Q: What does LAK with a full core hole on r²SCAN geometries give for an O atom (neighbours Zn at 1.89 Å (which has 4 O), Zn at 1.95 Å (5 O), In at 2.02 Å (5 O); 3.09 Å from the defect) at an O vacancy (charge +2; the missing O was bonded to 1 In, 1 Ga and 2 Zn; nearest metals In at 2.4 Å, Zn at 2.4 Å, Ga at 2.6 Å, Zn at 3.0 Å and Zn at 3.2 Å) in amorphous InGaZnO4 (cooled at 270 K/ps) (1 eV broadening, energy scale calibrated to ZnO's measured peak) (remark: not checked against measurements; a learned potential made the glass)?
A: The maximum cross-section σ_max of the 1st of 3 O K-edge absorption peaks is 0.76 Mb, the O K-edge absorption cross section at the 2nd of 3 peaks is 0.59 Mb and the σ_peak (O K-edge XAS, peak 3 of 3) is 0.66 Mb.